r²SCAN run on α-BeO, vacancy on the O sublattice, net spin 0 μB at charge +2 and 1 μB at charge +1 (remark: such energies were too low in their lab check) finished: vertical emission energy for radiative electron capture at charge state +2 = 3.43 eV, vertical optical ionization energy, electron to the conduction band, initial charge state +1 = 7.43 eV, vertical transition energy for radiative hole capture, initial charge state +1 = 1.13 eV, vertical photoionisation energy for hole release from charge state +2 = 5.13 eV